TiCs2I6 (space group Fm-3m, cubic) (temperature: 300, carriers: electrons, doping: 19) was studied in DFT-r2SCAN, where its electron drift mobility along the second-best axis at T = 300 K from AMSET equals 2 cm² V⁻¹ s⁻¹, its relative contribution of polar optical phonons to electron scattering in the pure crystal at 300 K equals 100 %, its intrinsic electron–polar-phonon scattering rate at 300 K equals 449.6 per ps, its electron mobility at n = 10¹⁹ cm⁻³ and 300 K (AMSET) equals 3 cm² V⁻¹ s⁻¹, its electrical conductivity σ calculated with AMSET for 10¹⁹ cm⁻³ electron doping at 300 K equals 5.00 S/cm and its peak dimensionless figure of merit for electron carriers at 300 K with an assumed phonon thermal conductivity κ_ph equals 0.35. TlLi5S4 (space group R-3m, rhombohedral) was studied in the learned potential PET-MAD, at its own relaxed structure and not DFT's, where its volume from machine-learning force field relaxation without DFT refinement equals 17.52 Å³/atom, its MLIP formation energy of the MLIP-relaxed structure equals -1.161 eV per atom and its E_hull (ML potential only, no DFT relaxation) equals 55 meV atom⁻¹. Within r2SCAN+rVV10, PbMgLi2 (space group Fm-3m, cubic) is found to have a calculated density of 5.33 g/cm3, an E_coh of 2.34 eV per atom and an electronic density of states at the Fermi level N(E_F) of 0.213 per eV per atom. Li8PtO6 (space group R-3) was studied in r2SCAN+rVV10, where its volume equals 8.3 Å³/atom.